H<sub>2</sub>_ads on rhodium (211)
functional: rev-vdW-DF2
d<sub>min</sub>(H–Rh), adsorbate H to surface Rh: 1.71 Å
length of the H–H bond in the adsorbed state: 0.91 Å